Relaxed structures from a DFT study of an adlayer of TiCp on Si/Ti-terminated Ti5Si3(0001)

They can include metastable forms and reference structures, such as a clean host or a free molecule. Learned potentials proposed many of the starting structures, and made any amorphous part.

A slab (C5H5Si36Ti55, net moment 4.7 μB), relaxed in rev-vdW-DF2 with the first 48 atoms held:
101
Lattice="12.894 0 0 -6.447 11.1665 0 0 0 27.5" pbc="T T F"
Si 6.447 0.807 6
Si 2.525 1.458 6
Si 10.369 1.458 6
Ti 0 1.858 6
Ti 4.838 2.793 6
Ti 8.056 2.793 6
Si 0 4.529 6
Si 3.922 5.18 6
Si 8.972 5.18 6
Ti 6.447 5.58 6
Ti -1.609 6.515 6
Ti 1.609 6.515 6
Si 6.447 8.251 6
Si -2.525 8.902 6
Si 2.525 8.902 6
Ti 0 9.303 6
Ti -4.838 10.237 6
Ti 4.838 10.237 6
Ti 4.298 0 7.276
Ti 8.596 0 7.276
Ti -2.149 3.722 7.276
Ti 2.149 3.722 7.276
Ti -4.298 7.444 7.276
Ti 4.298 7.444 7.276
Ti 1.609 0.929 8.552
Ti 11.285 0.929 8.552
Ti 6.447 1.864 8.552
Si 3.922 2.264 8.552
Si 8.972 2.264 8.552
Si 0 2.915 8.552
Ti 4.838 4.651 8.552
Ti 8.056 4.651 8.552
Ti 0 5.586 8.552
Si -2.525 5.987 8.552
Si 2.525 5.987 8.552
Si 6.447 6.637 8.552
Ti -1.609 8.373 8.552
Ti 1.609 8.373 8.552
Ti 6.447 9.308 8.552
Si -3.922 9.709 8.552
Si 3.922 9.709 8.552
Si 0 10.36 8.552
Ti 4.298 0 9.829
Ti 8.596 0 9.829
Ti -2.149 3.722 9.829
Ti 2.149 3.722 9.829
Ti -4.298 7.444 9.829
Ti 4.298 7.444 9.829
Si 6.442 0.764 11.1
Si 2.554 1.473 11.097
Si 10.333 1.484 11.1
Ti -0.002 1.827 11.083
Ti 4.866 2.807 11.083
Ti 8.018 2.799 11.081
Si -0.001 4.496 11.097
Si 3.893 5.198 11.097
Si 8.994 5.175 11.078
Ti 6.446 5.567 11.109
Ti -1.597 6.522 11.107
Ti 1.583 6.533 11.082
Si 6.431 8.236 11.078
Si -2.532 8.924 11.079
Si 2.564 8.919 11.099
Ti 0.014 9.268 11.082
Ti -4.85 10.245 11.106
Ti 4.861 10.267 11.082
Ti -4.298 7.444 12.375
Ti 8.596 -0.001 12.543
Ti -2.149 3.738 12.546
Ti 2.148 3.721 12.543
Ti 4.311 7.438 12.546
Ti -2.161 11.159 12.547
Ti 1.6 0.931 13.464
Ti 11.273 0.938 13.473
Ti 6.445 1.849 13.473
Ti 4.842 4.642 13.465
Ti 8.071 4.667 13.477
Ti 0.006 5.593 13.465
Ti -1.633 8.381 13.479
Ti 1.624 8.379 13.472
Ti 6.453 9.285 13.478
Si 3.949 2.278 13.675
Si 8.945 2.285 13.667
Si -0.002 2.885 13.676
Si -2.515 6.009 13.729
Si 2.5 6.003 13.673
Si 6.461 6.62 13.732
Si -3.945 9.705 13.729
Si 3.954 9.722 13.669
Si -0.004 10.325 13.669
Ti -4.298 7.445 15.03
H -2.698 5.776 17.047
C -3.191 7.963 17.047
H -2.211 8.435 17.048
H 7.523 5.416 17.072
C 8.04 6.372 17.062
C -3.448 6.563 17.054
C 7.422 7.657 17.067
H 6.351 7.851 17.079
C -4.444 8.637 17.071
H -4.589 9.714 17.081

A slab (C5H5Si36Ti55, net moment 4.7 μB), relaxed in rev-vdW-DF2 with the first 48 atoms held:
101
Lattice="12.894 0 0 -6.447 11.1665 0 0 0 27.5" pbc="T T F"
Si 6.447 0.807 6
Si 2.525 1.458 6
Si 10.369 1.458 6
Ti 0 1.858 6
Ti 4.838 2.793 6
Ti 8.056 2.793 6
Si 0 4.529 6
Si 3.922 5.18 6
Si 8.972 5.18 6
Ti 6.447 5.58 6
Ti -1.609 6.515 6
Ti 1.609 6.515 6
Si 6.447 8.251 6
Si -2.525 8.902 6
Si 2.525 8.902 6
Ti 0 9.303 6
Ti -4.838 10.237 6
Ti 4.838 10.237 6
Ti 4.298 0 7.276
Ti 8.596 0 7.276
Ti -2.149 3.722 7.276
Ti 2.149 3.722 7.276
Ti -4.298 7.444 7.276
Ti 4.298 7.444 7.276
Ti 1.609 0.929 8.552
Ti 11.285 0.929 8.552
Ti 6.447 1.864 8.552
Si 3.922 2.264 8.552
Si 8.972 2.264 8.552
Si 0 2.915 8.552
Ti 4.838 4.651 8.552
Ti 8.056 4.651 8.552
Ti 0 5.586 8.552
Si -2.525 5.987 8.552
Si 2.525 5.987 8.552
Si 6.447 6.637 8.552
Ti -1.609 8.373 8.552
Ti 1.609 8.373 8.552
Ti 6.447 9.308 8.552
Si -3.922 9.709 8.552
Si 3.922 9.709 8.552
Si 0 10.36 8.552
Ti 4.298 0 9.829
Ti 8.596 0 9.829
Ti -2.149 3.722 9.829
Ti 2.149 3.722 9.829
Ti -4.298 7.444 9.829
Ti 4.298 7.444 9.829
Si 6.448 0.774 11.098
Si 2.553 1.475 11.097
Si 10.347 1.452 11.078
Ti 0.001 1.844 11.108
Ti 4.864 2.811 11.083
Ti 8.045 2.799 11.108
Si 0.016 4.513 11.078
Si 3.882 5.198 11.1
Si 8.978 5.201 11.078
Ti 6.433 5.546 11.082
Ti -1.597 6.523 11.107
Ti 1.585 6.545 11.082
Si 6.452 8.208 11.1
Si -2.554 8.918 11.097
Si 2.56 8.927 11.1
Ti 0.002 9.272 11.083
Ti 4.875 10.243 11.082
Ti -4.866 10.252 11.082
Ti -2.149 3.722 12.375
Ti 4.298 0.001 12.543
Ti 8.597 0.015 12.546
Ti 2.136 3.715 12.546
Ti -4.285 7.436 12.546
Ti 4.298 7.445 12.543
Ti 1.607 0.92 13.464
Ti 11.267 0.946 13.478
Ti 6.442 1.872 13.465
Ti 4.824 4.657 13.473
Ti 8.076 4.656 13.477
Ti -0.006 5.562 13.479
Ti -1.6 8.375 13.464
Ti 1.622 8.383 13.473
Ti 6.45 9.294 13.472
Si 3.948 2.281 13.675
Si 8.963 2.286 13.732
Si -0.014 2.896 13.73
Si -2.501 5.984 13.729
Si 2.493 6 13.668
Si 6.452 6.604 13.669
Si -3.948 9.722 13.674
Si 3.95 9.73 13.669
Si 0.002 10.329 13.675
Ti -2.149 3.721 15.03
C -1.111 4.361 17.049
H -2.667 5.974 17.049
H 9.85 1.622 17.076
H -0.415 2.231 17.083
C 10.276 2.623 17.067
C -1.236 2.943 17.072
C 9.541 3.845 17.059
H 8.457 3.937 17.067
C -2.422 4.915 17.056
H -0.178 4.921 17.052

A slab (C5H5Si36Ti55, net moment 4.7 μB), relaxed in rev-vdW-DF2 with the first 48 atoms held:
101
Lattice="12.894 0 0 -6.447 11.1665 0 0 0 27.5" pbc="T T F"
Si 6.447 0.807 6
Si 2.525 1.458 6
Si 10.369 1.458 6
Ti 0 1.858 6
Ti 4.838 2.793 6
Ti 8.056 2.793 6
Si 0 4.529 6
Si 3.922 5.18 6
Si 8.972 5.18 6
Ti 6.447 5.58 6
Ti -1.609 6.515 6
Ti 1.609 6.515 6
Si 6.447 8.251 6
Si -2.525 8.902 6
Si 2.525 8.902 6
Ti 0 9.303 6
Ti -4.838 10.237 6
Ti 4.838 10.237 6
Ti 4.298 0 7.276
Ti 8.596 0 7.276
Ti -2.149 3.722 7.276
Ti 2.149 3.722 7.276
Ti -4.298 7.444 7.276
Ti 4.298 7.444 7.276
Ti 1.609 0.929 8.552
Ti 11.285 0.929 8.552
Ti 6.447 1.864 8.552
Si 3.922 2.264 8.552
Si 8.972 2.264 8.552
Si 0 2.915 8.552
Ti 4.838 4.651 8.552
Ti 8.056 4.651 8.552
Ti 0 5.586 8.552
Si -2.525 5.987 8.552
Si 2.525 5.987 8.552
Si 6.447 6.637 8.552
Ti -1.609 8.373 8.552
Ti 1.609 8.373 8.552
Ti 6.447 9.308 8.552
Si -3.922 9.709 8.552
Si 3.922 9.709 8.552
Si 0 10.36 8.552
Ti 4.298 0 9.829
Ti 8.596 0 9.829
Ti -2.149 3.722 9.829
Ti 2.149 3.722 9.829
Ti -4.298 7.444 9.829
Ti 4.298 7.444 9.829
Si 6.431 0.791 11.077
Si 2.564 1.475 11.1
Si 10.362 1.48 11.079
Ti 0.014 1.823 11.082
Ti 4.861 2.823 11.082
Ti 8.044 2.801 11.106
Si -0.004 4.486 11.1
Si 3.887 5.206 11.1
Si 9.001 5.196 11.097
Ti 6.445 5.549 11.083
Ti -1.581 6.529 11.083
Ti 1.572 6.521 11.081
Si 6.446 8.218 11.097
Si -2.553 8.92 11.098
Si 2.547 8.897 11.078
Ti -0.001 9.29 11.109
Ti 4.851 10.245 11.106
Ti -4.864 10.255 11.082
Ti 8.595 0 12.375
Ti 2.149 3.721 12.543
Ti 10.733 3.715 12.547
Ti 8.595 7.444 12.543
Ti 4.298 7.459 12.546
Ti -2.134 11.16 12.546
Ti 1.624 0.935 13.473
Ti 11.261 0.937 13.479
Ti 6.453 1.842 13.477
Ti 4.826 4.661 13.473
Ti 8.047 4.653 13.464
Ti -0.002 5.571 13.473
Ti -1.606 8.365 13.466
Ti 1.624 8.39 13.478
Ti 6.454 9.316 13.464
Si 3.954 2.277 13.669
Si 8.949 2.261 13.729
Si -0.004 2.881 13.669
Si -2.497 6.001 13.675
Si 2.498 6.008 13.668
Si 6.445 6.608 13.676
Si -3.947 9.725 13.673
Si 3.932 9.731 13.727
Si 0.014 10.341 13.734
Ti 8.598 0.002 15.03
C 9.659 0.608 17.046
H 10.596 1.163 17.047
H 3.892 9.64 17.044
C 7.413 0.108 17.07
H 6.331 0.209 17.082
C 8.352 1.172 17.073
H 8.117 2.233 17.086
H 1.259 9.05 17.067
C 1.693 10.047 17.058
C 3.077 10.359 17.053

A slab (C5H5Si36Ti55, net moment 4.7 μB), relaxed in rev-vdW-DF2 with the first 48 atoms held:
101
Lattice="12.894 0 0 -6.447 11.1665 0 0 0 27.5" pbc="T T F"
Si 6.447 0.807 6
Si 2.525 1.458 6
Si 10.369 1.458 6
Ti 0 1.858 6
Ti 4.838 2.793 6
Ti 8.056 2.793 6
Si 0 4.529 6
Si 3.922 5.18 6
Si 8.972 5.18 6
Ti 6.447 5.58 6
Ti -1.609 6.515 6
Ti 1.609 6.515 6
Si 6.447 8.251 6
Si -2.525 8.902 6
Si 2.525 8.902 6
Ti 0 9.303 6
Ti -4.838 10.237 6
Ti 4.838 10.237 6
Ti 4.298 0 7.276
Ti 8.596 0 7.276
Ti -2.149 3.722 7.276
Ti 2.149 3.722 7.276
Ti -4.298 7.444 7.276
Ti 4.298 7.444 7.276
Ti 1.609 0.929 8.552
Ti 11.285 0.929 8.552
Ti 6.447 1.864 8.552
Si 3.922 2.264 8.552
Si 8.972 2.264 8.552
Si 0 2.915 8.552
Ti 4.838 4.651 8.552
Ti 8.056 4.651 8.552
Ti 0 5.586 8.552
Si -2.525 5.987 8.552
Si 2.525 5.987 8.552
Si 6.447 6.637 8.552
Ti -1.609 8.373 8.552
Ti 1.609 8.373 8.552
Ti 6.447 9.308 8.552
Si -3.922 9.709 8.552
Si 3.922 9.709 8.552
Si 0 10.36 8.552
Ti 4.298 0 9.829
Ti 8.596 0 9.829
Ti -2.149 3.722 9.829
Ti 2.149 3.722 9.829
Ti -4.298 7.444 9.829
Ti 4.298 7.444 9.829
Si 6.448 0.774 11.097
Si 2.553 1.475 11.098
Si 10.347 1.453 11.078
Ti 0 1.845 11.109
Ti 4.864 2.811 11.083
Ti 8.044 2.8 11.106
Si 0.016 4.513 11.077
Si 3.882 5.198 11.1
Si 8.978 5.201 11.079
Ti 6.433 5.545 11.082
Ti -1.597 6.523 11.107
Ti 1.585 6.545 11.081
Si 6.452 8.208 11.1
Si -2.555 8.918 11.097
Si 2.56 8.927 11.1
Ti 0.002 9.272 11.083
Ti 4.875 10.243 11.082
Ti -4.866 10.252 11.082
Ti -2.148 3.722 12.375
Ti 4.298 0.001 12.543
Ti 8.596 0.014 12.546
Ti 2.135 3.715 12.546
Ti -4.286 7.436 12.546
Ti 4.298 7.444 12.543
Ti 1.606 0.92 13.465
Ti 11.269 0.945 13.477
Ti 6.441 1.872 13.465
Ti 4.824 4.657 13.473
Ti 8.078 4.657 13.48
Ti -0.006 5.561 13.479
Ti -1.6 8.375 13.464
Ti 1.622 8.383 13.473
Ti 6.449 9.294 13.472
Si 3.947 2.281 13.675
Si 8.963 2.286 13.728
Si -0.014 2.897 13.735
Si -2.501 5.984 13.728
Si 2.493 6 13.668
Si 6.451 6.604 13.67
Si -3.948 9.722 13.674
Si 3.95 9.73 13.668
Si 0.002 10.33 13.675
Ti 10.743 3.722 15.03
H 9.343 1.887 17.049
C 9.579 4.118 17.043
H 8.549 4.471 17.042
H -0.854 1.842 17.085
C -1.479 2.731 17.07
C 9.997 2.756 17.055
C -1.015 4.079 17.067
H 0.026 4.396 17.081
C -2.15 4.932 17.066
H -2.133 6.018 17.07

A slab (C5H5Si36Ti55, net moment 4.7 μB), relaxed in rev-vdW-DF2 with the first 48 atoms held:
101
Lattice="12.894 0 0 -6.447 11.1665 0 0 0 27.5" pbc="T T F"
Si 6.447 0.807 6
Si 2.525 1.458 6
Si 10.369 1.458 6
Ti 0 1.858 6
Ti 4.838 2.793 6
Ti 8.056 2.793 6
Si 0 4.529 6
Si 3.922 5.18 6
Si 8.972 5.18 6
Ti 6.447 5.58 6
Ti -1.609 6.515 6
Ti 1.609 6.515 6
Si 6.447 8.251 6
Si -2.525 8.902 6
Si 2.525 8.902 6
Ti 0 9.303 6
Ti -4.838 10.237 6
Ti 4.838 10.237 6
Ti 4.298 0 7.276
Ti 8.596 0 7.276
Ti -2.149 3.722 7.276
Ti 2.149 3.722 7.276
Ti -4.298 7.444 7.276
Ti 4.298 7.444 7.276
Ti 1.609 0.929 8.552
Ti 11.285 0.929 8.552
Ti 6.447 1.864 8.552
Si 3.922 2.264 8.552
Si 8.972 2.264 8.552
Si 0 2.915 8.552
Ti 4.838 4.651 8.552
Ti 8.056 4.651 8.552
Ti 0 5.586 8.552
Si -2.525 5.987 8.552
Si 2.525 5.987 8.552
Si 6.447 6.637 8.552
Ti -1.609 8.373 8.552
Ti 1.609 8.373 8.552
Ti 6.447 9.308 8.552
Si -3.922 9.709 8.552
Si 3.922 9.709 8.552
Si 0 10.36 8.552
Ti 4.298 0 9.829
Ti 8.596 0 9.829
Ti -2.149 3.722 9.829
Ti 2.149 3.722 9.829
Ti -4.298 7.444 9.829
Ti 4.298 7.444 9.829
Si 6.432 0.791 11.078
Si 2.564 1.475 11.1
Si 10.363 1.479 11.078
Ti 0.014 1.823 11.082
Ti 4.861 2.822 11.082
Ti 8.045 2.8 11.108
Si -0.005 4.486 11.1
Si 3.887 5.205 11.1
Si 9.001 5.195 11.097
Ti 6.445 5.548 11.083
Ti -1.582 6.529 11.083
Ti 1.572 6.521 11.082
Si 6.446 8.217 11.097
Si -2.553 8.92 11.097
Si 2.546 8.896 11.078
Ti -0.001 9.289 11.106
Ti 4.851 10.244 11.107
Ti -4.864 10.255 11.082
Ti 8.596 -0.001 12.375
Ti 2.149 3.722 12.542
Ti 10.732 3.714 12.546
Ti -4.298 7.443 12.543
Ti 4.297 7.459 12.546
Ti -2.136 11.16 12.545
Ti 1.623 0.934 13.472
Ti 11.26 0.936 13.479
Ti 6.454 1.843 13.476
Ti 4.826 4.659 13.472
Ti 8.046 4.652 13.465
Ti -0.002 5.57 13.473
Ti -1.606 8.365 13.464
Ti 1.624 8.391 13.48
Ti 6.454 9.315 13.464
Si 3.953 2.277 13.669
Si 8.949 2.26 13.733
Si -0.005 2.881 13.668
Si -2.498 6 13.676
Si 2.497 6.008 13.669
Si 6.445 6.607 13.675
Si -3.946 9.724 13.674
Si 3.932 9.731 13.729
Si 0.012 10.341 13.729
Ti 8.595 -0.001 15.031
H 1.652 8.885 17.027
C 1.88 9.948 17.036
H -0.153 10.896 17.04
C 9.48 0.773 17.076
C 8.086 1.07 17.077
H 10.289 1.501 17.098
H 7.646 2.064 17.096
H 4.119 9.981 17.068
C 3.179 10.526 17.066
C 0.929 11.009 17.05

A slab (C10H10Si36Ti56, net moment 3.5 μB), relaxed in rev-vdW-DF2 with the first 48 atoms held:
112
Lattice="12.894 0 0 -6.447 11.1665 0 0 0 27.5" pbc="T T F"
Si 6.447 0.807 6
Si 2.525 1.458 6
Si 10.369 1.458 6
Ti 0 1.858 6
Ti 4.838 2.793 6
Ti 8.056 2.793 6
Si 0 4.529 6
Si 3.922 5.18 6
Si 8.972 5.18 6
Ti 6.447 5.58 6
Ti -1.609 6.515 6
Ti 1.609 6.515 6
Si 6.447 8.251 6
Si -2.525 8.902 6
Si 2.525 8.902 6
Ti 0 9.303 6
Ti -4.838 10.237 6
Ti 4.838 10.237 6
Ti 4.298 0 7.276
Ti 8.596 0 7.276
Ti -2.149 3.722 7.276
Ti 2.149 3.722 7.276
Ti -4.298 7.444 7.276
Ti 4.298 7.444 7.276
Ti 1.609 0.929 8.552
Ti 11.285 0.929 8.552
Ti 6.447 1.864 8.552
Si 3.922 2.264 8.552
Si 8.972 2.264 8.552
Si 0 2.915 8.552
Ti 4.838 4.651 8.552
Ti 8.056 4.651 8.552
Ti 0 5.586 8.552
Si -2.525 5.987 8.552
Si 2.525 5.987 8.552
Si 6.447 6.637 8.552
Ti -1.609 8.373 8.552
Ti 1.609 8.373 8.552
Ti 6.447 9.308 8.552
Si -3.922 9.709 8.552
Si 3.922 9.709 8.552
Si 0 10.36 8.552
Ti 4.298 0 9.829
Ti 8.596 0 9.829
Ti -2.149 3.722 9.829
Ti 2.149 3.722 9.829
Ti -4.298 7.444 9.829
Ti 4.298 7.444 9.829
Si 8.966 5.176 11.046
Si 6.444 0.763 11.099
Si 2.55 1.472 11.092
Si 10.338 1.466 11.123
Ti -0.004 1.838 11.08
Ti 4.862 2.807 11.085
Ti 8.026 2.79 11.081
Si 0.011 4.507 11.092
Si 3.882 5.199 11.098
Ti 6.429 5.556 11.08
Ti -1.613 6.513 11.149
Ti 1.582 6.541 11.087
Si 6.439 8.22 11.123
Si -2.539 8.923 11.091
Si 2.565 8.925 11.102
Ti 0.008 9.267 11.087
Ti -4.857 10.244 11.079
Ti 4.875 10.259 11.101
Ti -2.17 3.758 12.398
Ti -4.277 7.408 12.398
Ti 4.296 0 12.542
Ti 2.147 3.72 12.542
Ti 4.292 7.454 12.549
Ti 2.155 11.157 12.55
Ti 1.531 0.883 13.411
Ti 6.412 1.868 13.459
Ti 4.824 4.618 13.458
Ti 8.067 4.658 13.477
Ti -0.011 5.606 13.471
Ti -1.596 8.353 13.469
Ti 1.631 8.385 13.483
Ti 11.243 0.984 13.574
Si 8.929 2.289 13.647
Si 6.446 6.588 13.643
Ti 6.475 9.246 13.575
Si 3.914 2.259 13.681
Si -0.016 2.935 13.651
Si 2.497 5.995 13.677
Si -3.912 9.684 13.65
Si 3.967 9.734 13.701
Si -0.005 10.331 13.677
Si -2.531 5.984 13.876
Ti 10.654 3.635 15.043
Ti 8.47 7.409 15.043
H 11.409 0.717 15.949
H 6.357 9.562 15.939
C 11.141 1.728 16.305
C 7.078 8.805 16.298
H 5.794 6.986 16.55
H 8.921 1.578 16.577
H 0.253 2.706 16.593
H -3.94 10.01 16.607
C 9.837 2.144 16.716
C -0.825 2.74 16.721
C 6.753 7.473 16.7
C -4.473 9.071 16.727
C 9.951 3.425 17.301
C -1.56 3.791 17.311
C 7.901 6.903 17.293
C -3.963 7.894 17.318
H 9.129 4.021 17.686
H -1.147 4.719 17.699
H 7.978 5.888 17.672
H -2.958 7.763 17.715

A slab (C10H10Si36Ti56, net moment 3.5 μB), relaxed in rev-vdW-DF2 with the first 48 atoms held:
112
Lattice="12.894 0 0 -6.447 11.1665 0 0 0 27.5" pbc="T T F"
Si 6.447 0.807 6
Si 2.525 1.458 6
Si 10.369 1.458 6
Ti 0 1.858 6
Ti 4.838 2.793 6
Ti 8.056 2.793 6
Si 0 4.529 6
Si 3.922 5.18 6
Si 8.972 5.18 6
Ti 6.447 5.58 6
Ti -1.609 6.515 6
Ti 1.609 6.515 6
Si 6.447 8.251 6
Si -2.525 8.902 6
Si 2.525 8.902 6
Ti 0 9.303 6
Ti -4.838 10.237 6
Ti 4.838 10.237 6
Ti 4.298 0 7.276
Ti 8.596 0 7.276
Ti -2.149 3.722 7.276
Ti 2.149 3.722 7.276
Ti -4.298 7.444 7.276
Ti 4.298 7.444 7.276
Ti 1.609 0.929 8.552
Ti 11.285 0.929 8.552
Ti 6.447 1.864 8.552
Si 3.922 2.264 8.552
Si 8.972 2.264 8.552
Si 0 2.915 8.552
Ti 4.838 4.651 8.552
Ti 8.056 4.651 8.552
Ti 0 5.586 8.552
Si -2.525 5.987 8.552
Si 2.525 5.987 8.552
Si 6.447 6.637 8.552
Ti -1.609 8.373 8.552
Ti 1.609 8.373 8.552
Ti 6.447 9.308 8.552
Si -3.922 9.709 8.552
Si 3.922 9.709 8.552
Si 0 10.36 8.552
Ti 4.298 0 9.829
Ti 8.596 0 9.829
Ti -2.149 3.722 9.829
Ti 2.149 3.722 9.829
Ti -4.298 7.444 9.829
Ti 4.298 7.444 9.829
Si 6.44 0.765 11.099
Si 2.551 1.473 11.094
Si 10.335 1.466 11.121
Ti -0.005 1.833 11.084
Ti 4.861 2.809 11.084
Ti 8.022 2.795 11.083
Si 0.012 4.505 11.089
Si 3.885 5.202 11.103
Si 8.966 5.18 11.052
Ti 6.431 5.569 11.102
Ti -1.611 6.512 11.145
Ti 1.584 6.541 11.085
Si 6.439 8.226 11.093
Si -2.533 8.92 11.087
Si 2.567 8.927 11.104
Ti 0.011 9.269 11.089
Ti -4.85 10.242 11.092
Ti 4.875 10.26 11.095
Ti 10.728 3.749 12.393
Ti -4.279 7.421 12.396
Ti 8.59 0 12.547
Ti 2.148 3.721 12.542
Ti 4.307 7.457 12.55
Ti -2.163 11.159 12.55
Ti 1.546 0.893 13.424
Ti 6.412 1.868 13.46
Ti 4.838 4.629 13.465
Ti 8.067 4.674 13.484
Ti 0 5.605 13.467
Ti -1.61 8.36 13.476
Ti 1.627 8.386 13.479
Ti 6.456 9.284 13.487
Ti 11.232 0.992 13.58
Si 8.924 2.3 13.649
Si 3.92 2.267 13.68
Si -0.013 2.934 13.653
Si 2.505 6 13.669
Si 6.452 6.62 13.709
Si -3.934 9.688 13.699
Si 3.954 9.74 13.689
Si -0.01 10.331 13.679
Si -2.516 5.979 13.843
Ti 10.671 3.631 15.037
Ti 8.54 7.394 15.064
H 11.307 0.679 15.939
C 11.089 1.705 16.292
H 8.867 1.658 16.59
H 0.247 2.587 16.568
H -5.219 9.966 16.609
C 9.81 2.181 16.719
C -0.827 2.671 16.702
H 5.988 7.865 16.756
C -4.938 8.934 16.801
C 7.068 7.83 16.887
C -3.616 8.46 17.044
H -2.711 9.063 17.049
C 7.836 6.67 17.189
C 9.989 3.454 17.303
C -1.506 3.756 17.298
H 7.44 5.665 17.309
C -3.696 7.064 17.297
H -2.853 6.413 17.512
H 9.199 4.088 17.699
H -1.041 4.658 17.688

A slab (C10H10Si36Ti56, net moment 3.5 μB), relaxed in rev-vdW-DF2 with the first 48 atoms held:
112
Lattice="12.894 0 0 -6.447 11.1665 0 0 0 27.5" pbc="T T F"
Si 6.447 0.807 6
Si 2.525 1.458 6
Si 10.369 1.458 6
Ti 0 1.858 6
Ti 4.838 2.793 6
Ti 8.056 2.793 6
Si 0 4.529 6
Si 3.922 5.18 6
Si 8.972 5.18 6
Ti 6.447 5.58 6
Ti -1.609 6.515 6
Ti 1.609 6.515 6
Si 6.447 8.251 6
Si -2.525 8.902 6
Si 2.525 8.902 6
Ti 0 9.303 6
Ti -4.838 10.237 6
Ti 4.838 10.237 6
Ti 4.298 0 7.276
Ti 8.596 0 7.276
Ti -2.149 3.722 7.276
Ti 2.149 3.722 7.276
Ti -4.298 7.444 7.276
Ti 4.298 7.444 7.276
Ti 1.609 0.929 8.552
Ti 11.285 0.929 8.552
Ti 6.447 1.864 8.552
Si 3.922 2.264 8.552
Si 8.972 2.264 8.552
Si 0 2.915 8.552
Ti 4.838 4.651 8.552
Ti 8.056 4.651 8.552
Ti 0 5.586 8.552
Si -2.525 5.987 8.552
Si 2.525 5.987 8.552
Si 6.447 6.637 8.552
Ti -1.609 8.373 8.552
Ti 1.609 8.373 8.552
Ti 6.447 9.308 8.552
Si -3.922 9.709 8.552
Si 3.922 9.709 8.552
Si 0 10.36 8.552
Ti 4.298 0 9.829
Ti 8.596 0 9.829
Ti -2.149 3.722 9.829
Ti 2.149 3.722 9.829
Ti -4.298 7.444 9.829
Ti 4.298 7.444 9.829
Si 6.44 0.765 11.1
Si 2.551 1.473 11.094
Si 10.336 1.466 11.12
Ti -0.005 1.833 11.083
Ti 4.861 2.809 11.084
Ti 8.023 2.794 11.084
Si 0.012 4.505 11.089
Si 3.885 5.202 11.102
Si 8.966 5.179 11.052
Ti 6.431 5.568 11.098
Ti -1.611 6.512 11.146
Ti 1.583 6.541 11.085
Si 6.439 8.225 11.095
Si -2.533 8.92 11.086
Si 2.566 8.927 11.103
Ti 0.011 9.269 11.088
Ti -4.85 10.241 11.093
Ti 4.875 10.26 11.096
Ti 10.727 3.749 12.393
Ti -4.278 7.421 12.396
Ti 8.592 0.001 12.548
Ti 2.149 3.721 12.542
Ti 4.304 7.457 12.549
Ti -2.163 11.158 12.549
Ti 1.546 0.892 13.424
Ti 6.413 1.868 13.461
Ti 4.837 4.627 13.464
Ti 8.067 4.673 13.483
Ti -0.002 5.605 13.467
Ti -1.608 8.36 13.474
Ti 1.628 8.386 13.48
Ti 6.457 9.282 13.491
Ti 11.233 0.992 13.579
Si -0.013 2.934 13.649
Si 3.92 2.266 13.679
Si 8.925 2.3 13.655
Si 2.504 6 13.67
Si 6.45 6.617 13.698
Si -3.933 9.687 13.701
Si 3.956 9.74 13.691
Si -0.009 10.331 13.678
Si -2.518 5.98 13.844
Ti 10.674 3.636 15.037
Ti 8.528 7.39 15.062
H 11.314 0.691 15.949
C 11.101 1.717 16.301
H 8.88 1.675 16.613
H 0.262 2.598 16.557
H -5.444 9.906 16.567
C 9.825 2.197 16.733
C -0.812 2.684 16.698
H 5.928 7.684 16.726
C -5.086 8.899 16.771
C 7.005 7.732 16.868
C -3.734 8.53 17.035
H -2.878 9.201 17.039
C 7.856 6.639 17.189
C 10.01 3.474 17.309
C -1.485 3.773 17.292
H 7.536 5.608 17.318
C -3.709 7.137 17.305
H -2.822 6.553 17.535
H 9.226 4.112 17.709
H -1.017 4.678 17.673
